Computed values

Compound & Case & Theory & Remark & Result \\
\hline
0.463 at.% Bi-substituted Si (Fd-3m, impurity density 2.3×10²⁰ cm⁻³) & periodically repeated neutral dopants, lattice constants fixed at the undoped r2SCAN values, no SOC & r2SCAN & not checked against measurements & Fermi energy measured from the bottom of the conduction band 0.121 eV \\
cubic zinc-blende AlN with 8.33% of the cations substituted by Ca and 8.33% by Zr & fully relaxed, single Al₄₀Ca₄Zr₄N₄₈ SQS & LDA & not checked against measurements & lattice parameter a 4.455 angstrom \\